Simulation summary

## ordered GaP0.4As0.4Sb0.2 (space group R3m)
r2SCAN meta-GGA results
a-axis lattice constant: 4.011 Å
c lattice constant: 49.23 Å
crystallographic density D_x: 4.953 g cm⁻³
mean nearest-neighbor separation: 2.419 Å
minimum first-shell distance around Ga: 2.350 Å
first-shell Ga bond distance (max.): 2.641 Å